First-principles data

GFN1-xTB (tight binding) run on In4GaP3As2 in R3m, #160 finished: lowest optical phonon at the zone centre (negative if imaginary) = 23.52 cm⁻¹
WC run on bismuth triselenide (Bi2Se3) in P2_1/m, #11 finished: lowest optical phonon at the zone centre (negative if imaginary) = 35.28 cm⁻¹
PET-OMat-S (machine-learned potential) run on AgPd5Al4 in P4/mmm finished: lowest optical phonon at the zone centre (negative if imaginary) = 54.32 cm⁻¹
DFT-r2SCAN run on Mn6SSe2Te3 in Pm, #6 (remark: not the ground state) finished: lowest optical phonon at the zone centre (negative if imaginary) = 34.81 cm⁻¹
PET-OMat-S (machine-learned potential) run on Be4CdTe5 in I-4m2, #119, ε_[001] = +1.6%, uniaxial finished: lowest optical phonon at the zone centre (negative if imaginary) = 42.13 cm⁻¹
DFT-r2SCAN run on CoAl4 in I4/mmm, #139 finished: lowest optical phonon at the zone centre (negative if imaginary) = 98.65 cm⁻¹
DFT-HSE06 run on LaCu2Al3 in P6/mmm finished: lowest optical phonon at the zone centre (negative if imaginary) = 114.1 cm⁻¹
DFT-HSE06 run on YRuAl2 in Cmcm, #63 finished: lowest optical phonon at the zone centre (negative if imaginary) = 78.23 cm⁻¹
DFT-HSE06 run on BaCu2BP in I4mm, #107 finished: lowest optical phonon at the zone centre (negative if imaginary) = 91.91 cm⁻¹
PET-OMat-S (machine-learned potential) run on ScFeGa5 in P4/mmm, #123 finished: lowest optical phonon at the zone centre (negative if imaginary) = 90.90 cm⁻¹
DFT-PBEsol run on BaCaTiSe4 in P4/nbm finished: lowest optical phonon at the zone centre (negative if imaginary) = 37.01 cm⁻¹, mean electronic relative permittivity = 4.983, long-wavelength refractive index (mean over directions) = 2.232, birefringence (extraordinary less ordinary index) = -0.142
DFT-PBEsol run on Ca10CuAg in I4/mmm, #139, biaxial ε_∥ = +1.2%, (110) plane finished: lowest optical phonon at the zone centre (negative if imaginary) = 47.31 cm⁻¹